DFT results

r2SCAN meta-GGA predicts that full-Heusler SnHfNi₂ has a reflectance trough wavelength of 630 nm and a minimum reflectance of the dip of 42 %. HSE06 hybrid DFT predicts that UPr₂S₅ (Pnma, no. 62) (remark: 4f levels left out) has a theoretical direct band gap of 1.54 eV. r2SCAN meta-GGA gives YMgPt6 (P4/mmm) an elastic constant C11 of 269 GPa, an elastic constant C12 of 157 GPa, an elastic constant C13 of 158 GPa, an elastic constant C33 of 269 GPa, an elastic constant C44 of 95.3 GPa and an elastic constant C66 of 88.9 GPa. r2SCAN meta-GGA gives the 119Sn Mössbauer effect in Sn₄FeLa₂ (Amm2, no. 38) an average isomer shift relative to CaSnO₃ or SnO₂ of 2.05 mm/s. r2SCAN meta-GGA predicts that InCa₂LiGe₂ (Pnma, no. 62) has a theoretical direct band gap of 0.20 eV. r²SCAN+rVV10 gives In₂SiTe₆ (C2/c, no. 15) a principal component of the electric field gradient at the indium site of 11.3 ×10²¹ V/m², an asymmetry parameter of the electric field gradient at In of 0.72, an abs(CQ) for In of 210 MHz, a highest In NQR frequency of 33.5 MHz, a principal component of the electric field gradient at the silicon site of -1.37 ×10²¹ V/m² and an asymmetry parameter of the electric field gradient at Si of 0.36. r²SCAN shifted to the HSE06 gap gives AgRhSnS4 (Imma) a theoretical absorption onset relative to the band gap of 0.39 eV, a direct absorption onset at α = 10 μm⁻¹ of 2.31 eV, a direct absorption coefficient at 589 nm of 3.2 per μm and a maximum theoretical PV efficiency for a 0.5-micrometer-thick absorber (direct absorption only) of 17.3 %. r2SCAN meta-GGA predicts that Al₄RhNi₁₅ (P4/mmm, no. 123) has a Rh atomic magnetic moment μ(Rh) of 0.91 μB.